First-principles data

Formula & Case & Functional & Remark & Result \\
\hline
amorphous In-Ga oxide (In:Ga = 1:1) & O atom (bonded to 1 In and 2 Ga; 3.28 Å from the defect) at an O vacancy with one H 3.3 Å away (charge -1; as H on metal; the missing O was bonded to 1 In and 2 Ga; the metals nearest to the vacant site are In at 1.5 Å, Ga at 1.7 Å, Ga at 2.7 Å, Ga at 3.5 Å and In at 3.7 Å) & HSE06 on r2SCAN geometries & such values missed their lab check; a learned potential made the glass; metals trap two of the electrons, and in HSE06 such forms are almost never as stable as charge +1 & quadrupole coupling C_Q of ¹⁷O 5.37 MHz \\
amorphous In-Ga-O with In:Ga = 1:5 & O atom (bonded to 1 In and 2 Ga; 1.62 Å from the defect) at an O vacancy holding two H (charge +2; as one H on metal and a hydroxyl; the missing O was bonded to 3 Ga; nearest metals Ga at 1.8 Å, Ga at 2.1 Å, Ga at 2.1 Å, Ga at 3.1 Å and Ga at 3.6 Å) & HSE06 on r2SCAN geometries & such values missed their lab check; a learned potential made the glass & quadrupole coupling C_Q of ¹⁷O 4.13 MHz \\
amorphous Ga-Zn-O with Ga:Zn = 2:1 & O atom (bonded to 3 Ga; 2.39 Å from the defect) at an O vacancy holding one H (charge +1; as H on metal; the missing O was bonded to 2 Ga and 2 Zn; nearest metals Zn at 1.9 Å, Ga at 1.9 Å, Zn at 2.4 Å, Ga at 2.4 Å and Zn at 3.4 Å) & LAK on r2SCAN geometries & such values missed their lab check; a learned potential made the glass & quadrupole coupling C_Q of ¹⁷O 4.14 MHz \\
amorphous In-Zn-O with In:Zn = 5:1 & O atom (bonded to 4 In at 2.11 to 2.49 Å) (the lower in coupling of 2 such), defect-free, quenched sample 5 & LAK on r2SCAN geometries & such values missed their lab check; a learned potential made the glass; the sign means little, as η is near 1 & quadrupole coupling C_Q of ¹⁷O -2.61 MHz \\
amorphous multicomponent oxide with In, Ga and Zn cations in a mole ratio of 3:2:1 & O atom (bonded to 2 Ga and 1 Zn; 3.29 Å from the defect) at an O vacancy holding one H (charge -1; as H on metal; the missing O was bonded to 2 In, 1 Ga and 1 Zn; nearest metals Ga at 1.9 Å, Zn at 2.1 Å, In at 2.2 Å, In at 2.4 Å and In at 3.6 Å) & DFT (r2SCAN) & such values missed their lab check; a learned potential made the glass; it may ionize in a larger cell; metals trap two of the electrons, and in HSE06 such forms are almost never as stable as charge +1 & quadrupole coupling C_Q of ¹⁷O 5.58 MHz; field-gradient asymmetry η 0.12 \\
amorphous Ga-Zn-O with Ga:Zn = 1:1 & O atom (bonded to 1 Ga and 2 Zn at 1.81 to 1.98 Å), defect-free, quenched sample 4 & r2SCAN with semicore states & such values missed their lab check; a learned potential made the glass & quadrupole coupling C_Q of ¹⁷O 5.25 MHz \\
amorphous In-Ga oxide (In:Ga = 2:1) & O atom (bonded to 3 In; 2.75 Å from the defect) at interstitial H (charge -1; as a hydroxyl; nearest metals Ga at 2.5 Å, In at 2.6 Å, In at 2.7 Å, Ga at 2.8 Å and In at 3.5 Å) & DFT (r2SCAN) & such values missed their lab check; a learned potential made the glass; it may ionize in a larger cell; metals trap two of the electrons, and in HSE06 such forms are almost never as stable as charge +1 & quadrupole coupling C_Q of ¹⁷O 4.21 MHz; field-gradient asymmetry η 0.39 \\
amorphous In-Zn-O with In:Zn = 2:1 & O atom (bonded to 3 In and 1 Zn; to 4 In without the defect; 3.03 Å from the defect) at an O vacancy (charge +2; the missing O was bonded to 4 In; nearest metals In at 2.4 Å, In at 2.4 Å, In at 2.7 Å, In at 2.9 Å and Zn at 3.6 Å) & LAK on r2SCAN geometries & such values missed their lab check; a learned potential made the glass & quadrupole coupling C_Q of ¹⁷O -2.44 MHz \\
amorphous Ga-Zn-O with Ga:Zn = 5:1 & O atom (bonded to 2 Ga and 2 Zn; 3.34 Å from the defect) at an O vacancy (charge 0; the missing O was bonded to 3 Ga; nearest metals Ga at 1.6 Å, Ga at 1.7 Å, Ga at 2.3 Å, Ga at 3.2 Å and Ga at 3.3 Å) & HSE06 on r2SCAN geometries & such values missed their lab check; a learned potential made the glass; includes a lasting rearrangement of the glass & quadrupole coupling C_Q of ¹⁷O -3.67 MHz \\
amorphous multicomponent oxide with In, Ga and Zn cations in a mole ratio of 4:2:3 & O atom (bonded to 4 In; 2.92 Å from the defect) at an O vacancy (charge +2; the missing O was bonded to 1 In, 1 Ga and 1 Zn; nearest metals In at 2.3 Å, Zn at 2.7 Å, Zn at 2.7 Å, Ga at 3.2 Å and Ga at 3.4 Å) & HSE06 on r2SCAN geometries & such values missed their lab check; a learned potential made the glass; includes a lasting rearrangement of the glass & quadrupole coupling C_Q of ¹⁷O 3.05 MHz \\
amorphous multicomponent oxide with In, Ga and Zn cations in a mole ratio of 1:1:2 & O atom (bonded to 1 In, 1 Ga and 2 Zn; 2.59 Å from the defect) at interstitial H (charge +1; as a hydroxyl; nearest metals Zn at 2.4 Å, In at 2.6 Å, In at 2.7 Å, Zn at 2.9 Å and Zn at 3.0 Å) & DFT (r2SCAN) & such values missed their lab check; a learned potential made the glass & quadrupole coupling C_Q of ¹⁷O 1.94 MHz; field-gradient asymmetry η 0.86 \\
amorphous multicomponent oxide with In, Ga and Zn cations in a mole ratio of 3:1:1 & O atom (bonded to 3 In; 2.98 Å from the defect) at interstitial H (charge -1; as a hydroxyl; nearest metals Zn at 2.6 Å, In at 2.9 Å, In at 2.9 Å, Ga at 3.0 Å and In at 3.1 Å) & HSE06 on r2SCAN geometries & such values missed their lab check; a learned potential made the glass; it may ionize in a larger cell; metals trap two of the electrons, and in HSE06 such forms are almost never as stable as charge +1 & quadrupole coupling C_Q of ¹⁷O 6.23 MHz \\
amorphous In-Ga-Zn oxide (In:Ga:Zn = 2:3:1) & O atom (bonded to 1 In, 2 Ga and 1 Zn; 3.81 Å from the defect) at interstitial H (charge -1; as a hydroxyl; nearest metals Ga at 2.5 Å, In at 2.7 Å, In at 2.8 Å, In at 3.0 Å and Ga at 3.0 Å) & LAK on r2SCAN geometries & such values missed their lab check; a learned potential made the glass; it may ionize in a larger cell; metals trap two of the electrons, and in HSE06 such forms are almost never as stable as charge +1 & quadrupole coupling C_Q of ¹⁷O -1.68 MHz \\
amorphous In-Zn-O with In:Zn = 1:2 & O atom (bonded to 1 In and 3 Zn; 3.85 Å from the defect) at interstitial H (charge -1; as H on metal; nearest metals Zn at 1.6 Å, Zn at 1.9 Å, In at 2.2 Å, Zn at 3.0 Å and In at 3.4 Å) & DFT (r2SCAN) & such values missed their lab check; a learned potential made the glass; usually not the lowest form at this charge & quadrupole coupling C_Q of ¹⁷O 1.53 MHz; field-gradient asymmetry η 0.40 \\
amorphous In-Zn-O with In:Zn = 1:5 & O atom (bonded to 3 Zn; 2.81 Å from the defect) at an O vacancy holding one H (charge +1; as H on metal; the missing O was bonded to 4 Zn; nearest metals Zn at 1.9 Å, Zn at 2.0 Å, Zn at 2.1 Å, Zn at 2.1 Å and Zn at 3.5 Å) & DFT (r2SCAN) & such values missed their lab check; a learned potential made the glass & quadrupole coupling C_Q of ¹⁷O 4.52 MHz; field-gradient asymmetry η 0.41 \\
amorphous multicomponent oxide with In, Ga and Zn cations in a mole ratio of 2:1:2 & O atom (bonded to 1 In and 2 Zn; 2.87 Å from the defect) at interstitial H (charge +1; as a hydroxyl; nearest metals Zn at 2.3 Å, Ga at 2.5 Å, Zn at 2.5 Å, In at 2.7 Å and Ga at 2.9 Å) & LAK on r2SCAN geometries & such values missed their lab check; a learned potential made the glass & quadrupole coupling C_Q of ¹⁷O 5.50 MHz \\
a-InGaZnO₄ & O atom (bonded to 1 In, 1 Ga and 1 Zn; 3.17 Å from the defect) at interstitial H (charge +1; as a hydroxyl; nearest metals Ga at 2.6 Å, In at 2.7 Å, In at 2.7 Å, Ga at 3.0 Å and Zn at 3.4 Å) & LAK on r2SCAN geometries & such values missed their lab check; a learned potential made the glass; includes a lasting rearrangement of the glass & quadrupole coupling C_Q of ¹⁷O 3.75 MHz \\
amorphous multicomponent oxide with In, Ga and Zn cations in a mole ratio of 1:2:1 & O atom (neighbours Ga at 1.83 Å (which has 3 O), Ga at 1.85 Å (5 O), Ga at 1.89 Å (5 O); 2.56 Å from the defect) at an O vacancy holding two H (charge 0; as two H on metals; the missing O was bonded to 2 Ga and 1 Zn; nearest metals Zn at 1.7 Å, Ga at 1.9 Å, Ga at 2.1 Å, Ga at 3.1 Å and Zn at 3.3 Å) & LAK on r2SCAN geometries & such values missed their lab check; a learned potential made the glass & quadrupole coupling C_Q of ¹⁷O 4.52 MHz; field-gradient asymmetry η 0.39 \\
a-In₂O₃ & O atom (bonded to 4 In; 2.96 Å from the defect) at an O vacancy (charge +2; the missing O was bonded to 3 In; nearest metals In at 2.0 Å, In at 2.1 Å, In at 2.2 Å, In at 3.4 Å and In at 3.6 Å) & DFT (r2SCAN) & such values missed their lab check; a learned potential made the glass & quadrupole coupling C_Q of ¹⁷O -3.85 MHz; field-gradient asymmetry η 0.62 \\
amorphous multicomponent oxide with In, Ga and Zn cations in a mole ratio of 2:1:3 & O atom (neighbours In at 2.07 Å (which has 5 O), In at 2.12 Å (4 O), In at 2.16 Å (5 O); 2.63 Å from the defect) at interstitial H (charge -1; as H on metal; nearest metals Ga at 1.6 Å, In at 2.1 Å, In at 2.9 Å, Zn at 3.4 Å and Ga at 3.7 Å) & HSE06 on r2SCAN geometries & such values missed their lab check; a learned potential made the glass; usually not the lowest form at this charge; includes a lasting rearrangement of the glass & quadrupole coupling C_Q of ¹⁷O 5.88 MHz; field-gradient asymmetry η 0.60 \\
amorphous In-Ga-O with In:Ga = 1:2 & O atom (bonded to 1 In and 2 Ga at 1.83 to 2.36 Å), defect-free, quenched sample 3 & LAK on r2SCAN geometries & such values missed their lab check; a learned potential made the glass & quadrupole coupling C_Q of ¹⁷O 4.89 MHz \\
amorphous Ga-Zn oxide (Ga:Zn = 1:2) & O atom (bonded to 2 Ga and 1 Zn at 1.83 to 1.92 Å), defect-free, quenched sample 3 & LAK on r2SCAN geometries & such values missed their lab check; a learned potential made the glass & quadrupole coupling C_Q of ¹⁷O 3.97 MHz \\
a-Ga₂O₃ & O atom (bonded to 3 Ga; 3.39 Å from the defect) at interstitial H (charge -1; as H on metal; nearest metals Ga at 1.6 Å, Ga at 1.8 Å, Ga at 2.8 Å, Ga at 2.9 Å and Ga at 3.0 Å) & HSE06 on r2SCAN geometries & such values missed their lab check; a learned potential made the glass; usually not the lowest form at this charge & quadrupole coupling C_Q of ¹⁷O 5.25 MHz \\
amorphous multicomponent oxide with In, Ga and Zn cations in a mole ratio of 5:1:3 & O atom (neighbours Zn at 1.91 Å (which has 4 O), Zn at 1.97 Å (4 O), In at 2.20 Å (4 O), In at 2.33 Å (4 O); 2.63 Å from the defect) at an O vacancy with one H 2.5 Å away (charge -1; as H on metal; the missing O was bonded to 3 In and 1 Zn; the metals nearest to the vacant site are In at 1.6 Å, In at 1.8 Å, Zn at 2.7 Å, In at 2.7 Å and In at 3.3 Å) & DFT (r2SCAN) & such values missed their lab check; a learned potential made the glass; metals trap two of the electrons, and in HSE06 such forms are almost never as stable as charge +1 & quadrupole coupling C_Q of ¹⁷O 2.89 MHz; field-gradient asymmetry η 0.61 \\
amorphous multicomponent oxide with In, Ga and Zn cations in a mole ratio of 1:1:4 & O atom (bonded to 1 In, 1 Ga and 2 Zn; 2.80 Å from the defect) at interstitial H (charge -1; as H on metal; nearest metals In at 1.8 Å, In at 2.1 Å, Zn at 2.2 Å, Zn at 2.4 Å and Zn at 3.2 Å) & DFT (r2SCAN) & such values missed their lab check; a learned potential made the glass; usually not the lowest form at this charge & quadrupole coupling C_Q of ¹⁷O 2.83 MHz; field-gradient asymmetry η 0.42 \\
amorphous multicomponent oxide with In, Ga and Zn cations in a mole ratio of 10:1:1 & O atom (bonded to 4 In at 2.07 to 2.28 Å), defect-free, quenched sample 7 & r2SCAN with semicore states & such values missed their lab check; a learned potential made the glass & quadrupole coupling C_Q of ¹⁷O -2.34 MHz \\
amorphous Ga-Zn-O with Ga:Zn = 1:5 & O atom (bonded to 4 Zn; 3.13 Å from the defect) at interstitial H (charge -1; as a hydroxyl; nearest metals Zn at 2.3 Å, Zn at 2.4 Å, Zn at 2.5 Å, Ga at 2.5 Å and Zn at 2.7 Å) & HSE06 on r2SCAN geometries & such values missed their lab check; a learned potential made the glass; metals trap two of the electrons, and in HSE06 such forms are almost never as stable as charge +1; includes a lasting rearrangement of the glass & quadrupole coupling C_Q of ¹⁷O -1.31 MHz \\
amorphous In-Ga-Zn oxide (In:Ga:Zn = 1:3:6) & O atom (bonded to 1 Ga and 3 Zn; 3.09 Å from the defect) at an O vacancy (charge 0; the missing O was bonded to 1 Ga and 3 Zn; nearest metals Zn at 1.5 Å, Ga at 2.2 Å, Zn at 2.4 Å, Zn at 2.6 Å and Ga at 3.1 Å) & DFT (r2SCAN) & such values missed their lab check; a learned potential made the glass; it may ionize in a larger cell & quadrupole coupling C_Q of ¹⁷O 3.95 MHz; field-gradient asymmetry η 0.51 \\
amorphous In-Ga-Zn oxide (In:Ga:Zn = 5:1:6) & O atom (bonded to 3 In and 1 Zn at 2.01 to 2.36 Å), defect-free, quenched sample 7 & LAK on r2SCAN geometries & such values missed their lab check; a learned potential made the glass & quadrupole coupling C_Q of ¹⁷O -1.55 MHz \\
amorphous multicomponent oxide with In, Ga and Zn cations in a mole ratio of 4:1:1 & O atom (bonded to 1 In, 1 Ga and 1 Zn; 3.51 Å from the defect) at interstitial H (charge -1; as a hydroxyl; nearest metals Ga at 2.4 Å, In at 2.7 Å, In at 2.7 Å, In at 2.9 Å and In at 3.1 Å) & HSE06 on r2SCAN geometries & such values missed their lab check; a learned potential made the glass; metals trap two of the electrons, and in HSE06 such forms are almost never as stable as charge +1; includes a lasting rearrangement of the glass & quadrupole coupling C_Q of ¹⁷O 3.48 MHz \\